Simulation summary

At the RPBE//r2SCAN+rVV10 level, the etch step (*O)SiF3 + CF2(g) → SiF3-CF2-*O (CF2 inserting into the Si-O back bond; once the site has reacted with 2 HF) on single-silanol-terminated (101) surface of α-cristobalite SiO2 with a hydroxyl density of 4.9 nm⁻² (1.63 nm² surface cell) (remark: r2SCAN+rVV10 missed its lab check on barriers) shows an activation barrier (from the adsorbed state) of 1.03 eV, a transition-state energy (relative to the separated reactants) of 1.01 eV and a reverse barrier of 1.38 eV.